Calculated properties

Formula	Symmetry	System	Theory	Remark	Result
RbZnP	P6_3/mmc	(11-20) face, 6.1 Å thick layer	DFT-r2SCAN	-	ionisation energy 3.8 eV
Na5Cl4Br	C2/m	(010) surface, 4.0 Å film	DFT-r2SCAN	-	γ_surf 0.3 J/m²
CsTl2NbTe4	I-42m	(100) face, 16.4 Å thick layer	DFT-HSE06	-	ionisation energy 5.6 eV
La2Rh2In	P4/mbm	(100) face, 3.8 Å thick layer	PBEsol+DMFT	-	highest long-lived on-site d-electron moment in the paramagnetic (PM) phase 0.053 Bohr magnetons; maximum short-time (τ = 0) d-shell moment 1.198 Bohr magnetons; quasiparticle mass enhancement 1/Z 1.027
Co6TiSi4	P-6m2	-	PET-OMat-S (machine-learned potential)	-	volume per atom 12 Å³ per atom
Rb2AgRhCl6	-	(10-10) slab, thickness ≈ 12 Å, indices referred to the ordered cell	HISS	-	conduction band minimum below the vacuum level 2.8 eV
Sc2Ge	P4/nmm	(001) face, 14.8 Å thick layer	DFT (LDA)	doubtful: it includes the strain energy of another functional's geometry	γ_surf 1.1 J/m²
RhPt5	Cmmm	(100) face, 3.9 Å thick layer	DFT-r2SCAN	-	average nearest-neighbor distance ⟨dNN⟩ 2.669 Å; separation of the film's two opposite outermost atomic planes 1.869 Å; shortest interatomic contact 2.650 Å
LaSbO4	C2/c	-	DFT-PBEsol	-	arithmetic mean of the Voigt and Reuss shear moduli 62.85 GPa; modulus of elasticity (Hill average) 162.8 GPa; VRH Poisson's ratio 0.295; polycrystalline P-wave velocity 5.765 km/s; transverse elastic wave velocity in the polycrystal 3.107 km/s
ZrPd14Bi	P4/mmm	neutral N_{i} center, supercell of 32 atoms	DFT-PBEsol	-	DOS within ~0.4 eV of EF 0.922 states/eV per atom
Ti3Pt2NiSi3	Imm2	-	DFT-HSE06	-	calculated bandgap 1.2 eV
Ca2SnTe3	Immm	-	r²SCAN+rVV10+SOC	-	directionally averaged hole effective mass (harmonic mean) 0.302 mₑ